r2SCAN meta-GGA run on ThTa3Ni2(11-21) (space group P6/mmm, no. 191), NSP calculation finished: γ_surf = 2.08 J/m^2
r2SCAN+rVV10 with HSE06 band edges run on Im-3m Nb(110) on Fm-3m MgO(100), fit 2 (remark: this method failed a lab check: a barrier's change between two metals on one substrate) finished: E_c − E_F at the interface = 2.60 eV, E_F − E_v at the interface = 4.09 eV
r2SCAN+rVV10 with HSE06 band edges run on film of tetragonal YSi2 (001) on ZnSe (100) (remark: this method failed a lab check: a barrier's change between two metals on one substrate) finished: E_c − E_F at the interface = 1.06 eV, E_F − E_v at the interface = 1.28 eV
r2SCAN with HSE06 band edges run on Yb on BAs(001) (remark: this method failed a lab check: a barrier's change between two contacts on one III–V crystal; this method failed a lab check: a barrier's change between two nitrides or other such compounds on Si or Ge) finished: E_c − E_F at the interface = 1.25 eV, E_F − E_v at the interface = 0.508 eV
r2SCAN+rVV10 run on Mo(110) on Nb2O5(110) (B-type pentoxide structure) finished: interface spacing = 1.38 Å
DFT-LDA run on ZrNi3Be2(001) (space group Cmmm, no. 65), NSP calculation finished: γ_surf = 2.55 J/m^2
r2SCAN+rVV10 run on Au (111) grown on BaTe (100) (remark: this method failed a lab check: work of separation) finished: interfacial work of separation = 0.974 J/m^2
r2SCAN+rVV10 run on TiIr3 (110) grown on AlN (11-20) (remark: this method failed a lab check: work of separation) finished: interfacial work of separation = 2.53 J/m^2
r2SCAN meta-GGA run on Fe5Co2B2 (space group I4_1/amd, no. 141) finished: formation enthalpy = -0.23 eV atom⁻¹
r2SCAN+rVV10 run on TmTl (110) grown on SrO (100), coincidence cell 2 (remark: this method failed a lab check: work of separation) finished: interfacial work of separation = 1.17 J/m^2
HSE06 + SOC run on interface of GaAsSb (Sb fraction 0.75) with InAlAs (In fraction 0.0625) grown on In0.277Al0.723As(110) finished: band offset CBM(In0.0625Al0.9375As) − CBM(GaAs0.25Sb0.75) = 0.124 eV, band offset VBM(GaAs0.25Sb0.75) − VBM(In0.0625Al0.9375As) = 1.33 eV, calculated bandgap of GaAs0.25Sb0.75 = 0.469 eV, calculated bandgap of In0.0625Al0.9375As = 1.92 eV
r2SCAN+rVV10 run on Nb5Se4 (110) grown on MgSe (100) (remark: this method failed a lab check: work of separation) finished: interfacial work of separation = 0.538 J/m^2
DD-RSH-CAM with spin-orbit coupling run on BeGeAs2 (space group I-42d, no. 122) finished: calculated smallest vertical gap relative to the band gap E_g, both from DD-RSH-CAM = 0.38 eV
r2SCAN+rVV10 run on Hf4Ni2O (space group Fd-3m, no. 227), partner: Mg(0001) finished: r2SCAN+rVV10 work of adhesion W_ad with Mg(0001) = 2.69 J/m^2, r2SCAN+rVV10 wetting ratio with Mg(0001) = 1.90
r2SCAN+rVV10 with HSE06 band edges run on MgI2 (0001)/K3P (0001) heterojunction finished: band offset VBM(MgI2) − VBM(K3P) = -3.68 eV, band offset CBM(MgI2) − CBM(K3P) = -0.413 eV
r2SCAN meta-GGA run on Zr3BeB5 (space group P-62m, no. 189), partner: Mg(0001) finished: work of adhesion at the interface with Mg(0001) calculated with the r2SCAN functional = 3.68 J/m^2, r2SCAN wetting ratio with Mg(0001) = 3.01
r2SCAN+rVV10 run on Cu (100) grown on ZrOS (100) (remark: this method failed a lab check: work of separation) finished: interfacial work of separation = 1.79 J/m^2
r2SCAN+rVV10 run on ErOsIr (space group Imma, no. 74), partner: Cu(001) finished: r2SCAN+rVV10 work of adhesion W_ad with Cu(001) = 3.89 J/m^2, r2SCAN+rVV10 wetting ratio with Cu(001) = 0.95
r2SCAN+rVV10 run on F-43m AlP(110) on C2/c Nb2O5(100) finished: interfacial work of separation = 0.935 J/m^2, shortest nearest-neighbour distance across the interface = 1.71 Å, interfacial dipole energy = -0.107 eV
r2SCAN+rVV10 with HSE06 band edges run on ZnSiO3 (110)/AlF3 (01-12) heterojunction finished: band offset VBM(ZnSiO3) − VBM(AlF3) = 2.47 eV, band offset CBM(ZnSiO3) − CBM(AlF3) = -2.72 eV
r2SCAN+rVV10 with HSE06 band edges run on Pm-3m CuAu3(110) on F-43m BeTe(110) (remark: this method failed a lab check: a barrier's change between two metals on one substrate) finished: E_c − E_F at the interface = 1.57 eV, E_F − E_v at the interface = 0.813 eV
r2SCAN+rVV10 run on rutile GeO2 (space group P4_2/mnm, no. 136), partner: Ag(001), face: (1 1 0) finished: r2SCAN+rVV10 work of adhesion W_ad with Ag(001) = 0.89 J/m^2, r2SCAN+rVV10 wetting ratio with Ag(001) = 0.35, interfacial energy γ with the silver (001) surface calculated using r2SCAN+rVV10 = 1.80 J/m^2
r2SCAN+rVV10 run on Ba2OTe (001) grown on AlGaN2 (010) [wurtzite (10-10)] finished: interfacial work of separation = 1.15 J/m^2, shortest nearest-neighbour distance across the interface = 2.68 Å, interfacial dipole energy = -1.83 eV
r2SCAN meta-GGA run on Au/InGaAs2 (001) finished: areal energy density of the interface = 0.350 J/m^2
r2SCAN meta-GGA run on ZrOsB (space group I4_1md, no. 109) finished: mass per unit volume = 10.88 g/cc, decomposition energy ΔE_d (compound minus competing phases) = 425 meV per atom, cohesive energy = 6.99 eV atom⁻¹, electronic density of states at the Fermi level N(E_F) = 0.76 per eV per atom
r2SCAN+rVV10 run on Nb2Se (001) grown on Re (10-10) finished: interfacial work of separation = 2.59 J/m^2, shortest nearest-neighbour distance across the interface = 2.56 Å, contact potential across the interface = -1.13 eV
r2SCAN meta-GGA run on orthorhombic Mo2NiB2, partner: sapphire(0001) finished: W_ad on α-Al2O3(0001) (r2SCAN) = 2.52 J/m^2, wetting ratio on sapphire(0001) (r2SCAN) = 0.33
r2SCAN+rVV10 with HSE06 band edges run on LiOH (001)/BeS (100) heterojunction finished: band offset VBM(LiOH) − VBM(BeS) = -3.95 eV, band offset CBM(LiOH) − CBM(BeS) = -1.84 eV
r2SCAN+rVV10 run on NaF (100) grown on HfSiO4 (110) finished: interfacial work of separation = 0.431 J/m^2, shortest nearest-neighbour distance across the interface = 2.00 Å, interfacial dipole energy = -1.20 eV
r2SCAN+rVV10 run on Ag (111) grown on Ta2N (0001) finished: interfacial work of separation = 3.24 J/m^2, shortest nearest-neighbour distance across the interface = 2.70 Å, contact potential across the interface = -0.459 eV
r2SCAN meta-GGA run on 4H-SiC with an a-Ta0.5Tb0.5O1.71N0.19 overlayer (remark: a learned potential made the glass) finished: dielectric film density = 7.84 g/cc, high-frequency dielectric constant of the insulator = 4.12
r2SCAN+rVV10 run on Sb (0001) grown on HgF2 (111), coincidence cell 3 finished: shortest nearest-neighbour distance across the interface = 2.01 Å, interfacial dipole energy = -1.55 eV